Calculated properties

## La2RuSi (space group R3m), (11-20) surface, 8.4 Å film
DFT-PBEsol results
N(E) within ~0.2 eV of EF: 1.078 states/eV per atom

## ZrTl₂Br₆ (space group C2/m, No. 12), Pb substitutional on Tl, on 1 of 8 sublattice sites
r2SCAN+rVV10 results
remark: doubtful: it includes the strain energy of another functional's geometry
ΔE_sub: 1.5 eV